1. clean W(110) surface, F atom (in F5Mo; bonded to Mo, and to W of the surface; one of 4 alike) of the adsorbed product of the step MoF6 → MoF5* + F*, adsorbed at a surface density of 0.88 × 10¹⁴ per cm²: r2SCAN+rVV10 (remark: the product may have lower forms) F–Mo bond length 2.04 Å, F–W bond length to the surface 2.12 Å, height above the topmost non-hydrogen atom of the adsorbate-free surface 2.1 Å
2. a-InGaZnO4 functionalized with OH at 6.9 groups/nm², F atom (in F6Mo; bonded to Mo; one of 3 alike) of reacted MoF6 (turned into F6MoO (with O from the slab, on In and Zn)), adsorbed at a surface density of 0.86 × 10¹⁴ per cm²: r2SCAN+rVV10 (remark: one small patch, and a learned potential made the glass; the surface is metastable, as it has a lower form; other products may be lower) F–Mo bond length 1.85 Å, height above the topmost non-hydrogen atom of the adsorbate-free surface 2.6 Å